Calculated properties

We ran RPBE+D3 on a B(Be) center in SiS2-type beryllium dibromide (doped with 25% boron) and found that its net spin moment of the cell is 1 μB and its largest spin moment on one atom is 0.153 μB.
When Bi substituting for Sn in SnSi4C5 in P3m1 (1 in 4) is calculated with r²SCAN+rVV10, the net spin moment of the cell is 1 μB and the largest spin moment on one atom is 0.291 μB.
When a neutral Cu(i) center in GaBP2 in No. 160 (in-plane biaxial strain of +1%, (0001) orientation (pseudocubic {111}), 28-atom simulation cell) is calculated with LDA (remark: doubtful), the net spin moment of the cell is 0.004 μB and the largest spin moment on one atom is 0.001 μB.
We ran WC on Rb substituting for Ba in BaSrF2I2 in R-3m (1 in 4) (remark: doubtful: the moment doesn't fit the electron count, so bands are partly filled on this k-mesh) and found that its net spin moment of the cell is 0.555 μB and its largest spin moment on one atom is 0.043 μB.
When a neutral Mg(Mn) center in ilmenite-type MgMnO3 (calculated in a cell of 40 atoms) is calculated with PBEsol (remark: doubtful: the moment doesn't fit the electron count, so bands are partly filled on this k-mesh), the net spin moment of the cell is 1.143 μB and the largest spin moment on one atom is 2.623 μB.